1. CoCu3In6(11-20) surface (space group P3m1), 6.7 Å film: r²SCAN+rVV10 work function 4.5 eV
2. Ba2Hf3O8 (space group C2/m), (110) surface, 5.7 Å film: SevenNet-0 (machine-learned potential) surface energy 0.8 J/m²
3. Sr3Ag11 (space group C2/m), Y substituting for Sr (16-fold site), 1 in 6: r2SCAN substitution energy 0.1 eV
4. L21-TiNi2Al(110) surface, 6.2 Å film: WC density of states within about 0.2 eV of the Fermi level 0.628 states/eV per atom
5. Ca3TaN3 (space group Cmcm), neutral Ar_i center, 28-atom cell, from the pure elements: r2SCAN formation energy 4.6 eV
6. Ti2MnIr2CuGa2 (space group P-4m2), Zn_Ga center, 1 in 8: r2SCAN lattice constant a 4.225 Å, lattice constant c 6.096 Å, mean distance from the doped site to its 8 nearest neighbours 2.610 Å, change in volume per atom -0.089 %
7. YPd2Al (space group P63/mmc), neutral Y-on-Pd antisite, 32-atom cell, from the pure elements: AM05 (remark: doubtful: it includes the strain energy of another functional's geometry) formation energy 2.4 eV
8. Ca3VN3(001) surface (space group Cmcm), 5.0 Å film: LDA electron affinity 1.7 eV
9. BaBi2F12 (space group P-1), sheet, 1 layer: r²SCAN+D4 electron effective mass 1.29 electron masses
10. RuPdGa2(110) surface (space group P4/mmm), 10.8 Å film: WC (remark: doubtful) density of states within about 0.2 eV of the Fermi level 0.458 states/eV per atom
11. GaGeSb (space group R-3m): HSE12 density of states within about 0.2 eV of the Fermi level 0.032 states/eV per atom
12. MgCdZn4O6 (space group P3), neutral Mg_Zn center (site 1 of 2), 36-atom cell, from the pure elements: TM (remark: doubtful: it includes the strain energy of another functional's geometry) formation energy -2.6 eV